Calculations on Cl₆CsNaW in P312, trigonal with DFT-PBEsol yield a lowest optical phonon at the zone centre (negative if imaginary) of 12.09 cm⁻¹.
Calculations on TiPt2Se4Te2 in P-3m1 (+2% uniaxial strain along [11-20], other dimensions held) with rVV10 yield a lowest optical phonon at the zone centre (negative if imaginary) of 23.23 cm⁻¹.
Calculations on thortveitite-type Sc2Ge2O7 in C2/m (+1.5% biaxial strain in the (100) plane, other dimensions held) with hybrid DFT (HSE06) yield a lowest optical phonon at the zone centre (negative if imaginary) of 67.21 cm⁻¹.
With DFT-PBEsol, we obtain for AcRhH6 in R-3m (-3% biaxial strain in the (0001) plane) a lowest optical phonon at the zone centre (negative if imaginary) of 96.89 cm⁻¹.
With PET-MAD-S 1.6 (machine-learned potential), we obtain for palladium diarsenide in C2/c, monoclinic a lowest optical phonon at the zone centre (negative if imaginary) of 70.06 cm⁻¹, a mean lattice thermal conductivity at 300 K of 15.25 W/(m K) and a mean lattice thermal conductivity at 300 K with a single isotope of each element of 15.50 W/(m K).
With MACE-MPA-0 (machine-learned potential), we obtain for Cd₂Zr in Fddd, orthorhombic a lowest optical phonon at the zone centre (negative if imaginary) of -34.99 cm⁻¹.
Calculations on CaCuTeF in P4/nmm (-0.75% biaxial strain in the (001) plane) with hybrid DFT (HSE06) yield a lowest optical phonon at the zone centre (negative if imaginary) of 56.60 cm⁻¹.
Calculations on CaClI in C2/m, monoclinic (-3% [001] uniaxial strain) with rVV10 yield a lowest optical phonon at the zone centre (negative if imaginary) of 42.19 cm⁻¹.
Calculations on MnSiZn in P4/nmm, tetragonal with DFT (r2SCAN) (remark: not the ground state) yield a lowest optical phonon at the zone centre (negative if imaginary) of 106.7 cm⁻¹.
Calculations on RbCdClBr2 in P21/m (-0.75% biaxial strain in the (001) plane) with DFT (r2SCAN) yield a lowest optical phonon at the zone centre (negative if imaginary) of 39.74 cm⁻¹, a mean electronic relative permittivity of 3.052 and a long-wavelength refractive index (mean over directions) of 1.747.
With DFT (r2SCAN), we obtain for ordered BeZn₀.₅Cd₀.₅S₂ in Pc, monoclinic a lowest optical phonon at the zone centre (negative if imaginary) of 67.24 cm⁻¹.
Calculations on LuO₈TaTi₂ in I4̄m2, tetragonal with DFT (r2SCAN) yield a lowest optical phonon at the zone centre (negative if imaginary) of 108.1 cm⁻¹, a mean lattice thermal conductivity at 300 K of 2.953 W/(m K), a lattice thermal conductivity across the c axis at 300 K of 2.808 W/(m K), a lattice thermal conductivity along the c axis at 300 K of 3.241 W/(m K) and a mean lattice thermal conductivity at 300 K with a single isotope of each element of 2.954 W/(m K).
Calculations on L12 PbPt₃ with DFT (r2SCAN) yield a lowest optical phonon at the zone centre (negative if imaginary) of 79.47 cm⁻¹.
With DFT-PBEsol, we obtain for Al₃AsBSb₃ in R3m, rhombohedral a lowest optical phonon at the zone centre (negative if imaginary) of 43.62 cm⁻¹.
Calculations on CoTe in P63/mmc with DFT (r2SCAN) yield a lowest optical phonon at the zone centre (negative if imaginary) of 102.7 cm⁻¹.
Calculations on C₂N₃Ti₂W₃ in P6̄m2, hexagonal with DFT-PBEsol yield a lowest optical phonon at the zone centre (negative if imaginary) of 75.85 cm⁻¹, a resistivity from phonons at 300 K (in the basal plane) of 46.44 μΩ cm, an electron-phonon coupling constant λ of 0.494 and an electrons' mean free path at 300 K of 3.254 nm.